First-principles data

With HSE06, we obtain for the BiScO3(10-10) surface in R3c (terminated by O over O and BiSc, from the bulk band edges) a CBM depth below vacuum of 2.2 eV.
With r2SCAN with HSE06 band edges, we obtain for P substituting for As in CaGa2As2 in P63/mmc (at the chemical potential limit most favorable to the defect) a midgap formation energy of 0.04 eV.
Calculations on the K3Ag2F7(1 1 0) surface in Ccce (terminated by F over F, K and F) with r²SCAN yield a surface energy per unit area of 0.4 J/m2.
Calculations on S on N's site in alpha-Si3N4 in P31c (site 6c at 0.0 0.69 0.04) with DD-RSH-CAM yield a transition level ε(+/−) measured from the VBM of 5.24 eV, a transition level ε(+/−) measured down from the CBM of 2.06 eV, a transition level ε(−/2−) measured from the VBM of 5.68 eV, a transition level ε(−/2−) measured down from the CBM of 1.61 eV, a transition level ε(2−/3−) measured from the VBM of 5.91 eV and a transition level ε(2−/3−) measured down from the CBM of 1.39 eV.
Calculations on the BiN2F3(1 0 -4) surface in P21/m (terminated by 3 F (out of BiN2F3) over BiN2 (out of BiN2F3) and BiN2F3) with r2SCAN+rVV10 yield an energy of filled surface states above the top of the valence band of 0.28 eV, an energy separation of unfilled surface states below the conduction-band bottom of 0.10 eV and an isotropic surface stress f (tensile positive) of 0.0 N/m.
Calculations on a native O interstitial in Ba3Nb2O2(PO4)4 in P-1 (at the chemical potential limit most favorable to the defect) with r2SCAN with HSE06 band edges (remark: further charges may be stable) yield a formation energy at the VBM for charge state +4 of -0.08 eV, a formation energy at the VBM for charge state +3 of -0.41 eV, a formation energy at the VBM for charge state +2 of 0.07 eV, a formation energy at the VBM for charge state +1 of 0.49 eV, a formation energy at the VBM for charge state 0 of 1.74 eV and a formation energy at the VBM for charge state -2 of 7.97 eV.
With HSE06, we obtain for an Y antisite on the Ba site in double perovskite Ba2YSbO6 in Fm-3m a transition level ε(+/−) measured from the VBM of 4.21 eV, a transition level ε(+/−) measured down from the CBM of 1.51 eV, a transition level ε(−/3−) measured from the VBM of 4.52 eV and a transition level ε(−/3−) measured down from the CBM of 1.21 eV.
With HSE06, we obtain for the (10-11) surface of MgPdO3 in R3c (ending in O over Pd, O and Mg, from the bulk band edges) an E_vac − E_VBM of 7.3 eV.